the reaction RhCp(CO)2(g) + 5/4 O2(g) → Rh(s) + 3/4 CpH(g) + CO2(g) + 9/4 CO(g) + 1/4 H2O(g) | r2SCAN+rVV10//rev-vdW-DF2 (remark: this method missed its lab check, putting depositions too far uphill) | ΔE$_{el}$ for the reaction -3.35 eV | reaction free energy at 200 °C with each gas at 1 bar -4.77 eV | reaction free energy at 300 °C with each gas at 1 bar -5.04 eV | reaction free energy at 400 °C with each gas at 1 bar -5.31 eV
mono-H-terminated Si(111), one H per top-layer Si, etch step (*Si)SiHF2 + HF(g) → *SiH + SiHF3(g) (HF breaking the last Si-Si back bond), 1.15 nm² slab cell | r2SCAN+rVV10 | Si-F separation at the saddle point (bond formed in the reaction) 1.91 Å | Si-H separation at the saddle point (bond formed in the reaction) 1.79 Å | fluorine-hydrogen distance in the transition-state geometry, for the bond that breaks 1.21 Å | Si-Si distance at the transition state, a bond that the reaction breaks 2.61 Å | ν$_{imag}$ of the transition state (lower bound) 974 cm⁻¹
gas-phase electron-impact dissociative ionization e + MoS$_2$ → MoS⁺ + S + 2e | CCSD(T)//ωB97X-D3(BJ) (remark: not checked against measurements; some of this molecule's thresholds have a large triples correction; spin-contaminated) | thermochemical reaction threshold ΔE(0 K) 11.98 eV
monoclinic (P21/c) HfO$_2$ with Gd on 3.12% of cation sites and F on 1.56% of anion sites, σ = 0, single SQS configuration, Hf$_{31}$GdO$_{63}$F | DFT-PBEsol (remark: not checked against measurements) | tr(ε$_∞$)/3 4.90
clean Cu(111), trichloro(cyclopentadienyl)hafnium adsorbed on a full inhibitor layer of aniline (bound by aniline → C6H6N* + ½ H2; 5.4 per nm²), less one molecule per cell,, in-plane cell area 1.48 nm² | optB88-vdW//r2SCAN+rVV10 (remark: not checked against measurements) | ΔE$_{ads}$ for the molecularly adsorbed state (negative = stable) -0.73 eV
rearranged form of amorphous SiO2 with F, one impact of a neutral 25 eV Ar atom, incident along the normal, aimed at a point 0.1 Å from the middle of the widest gap between the top atoms, on a line that passes 1.84 Å from F 0.5 Å below the top and 1.56 Å from O 1.2 Å below the top, slab at 0 K | r2SCAN molecular dynamics (remark: not checked against measurements; one trajectory, not a mean; a learned potential made the glass) | angle between the outgoing direction of the reflected Ar and the surface normal 37 deg | total scattering angle of reflected Ar with respect to the incident beam direction 143 deg
HfO$_2$:Al,F (antipolar Pbca, Al = 6.25% of cations, F = 3.12% of anions), σ = 0, single SQS configuration, Hf$_{30}$Al$_2$O$_{62}$F$_2$ | r2SCAN+rVV10 | Bader charge of Al (average) 2.60 e | Bader charge of Hf (average) 2.73 e | Bader charge of O (average) -1.38 e | Bader charge of F (average) -0.87 e
the aqueous equilibrium [In(H2O)6]³⁺ + C5H7O2⁻ ⇌ [In(C5H7O2)(H2O)4]²⁺ + 2 H2O, ligand, in any protonation state: acetylacetonate | ωB97M-V/C-PCM//B3LYP-D4 with no outer waters (remark: the same calculation in ωB97M-V/SMD missed its lab check; a structure keeps a stray imaginary mode) | binding constant expressed as log10 K at 25 °C 29.8